First-principles data

Q: What does EAM (force field) give for Ti3Mo4 [I4/mmm]?
A: The bulk elastic modulus is 186 GPa.

Q: What does r²SCAN+D3(BJ) give for h-ditungsten trinitride (under uniaxial strain of +3.6% in the [0001] direction, other dimensions fixed)?
A: The average distance from each atom to its closest neighbor is 2.046 Å, the minimum distance from W to its nearest neighbors is 2.003 Å and the longest W–X distance (X = first-shell neighbor) is 2.217 Å.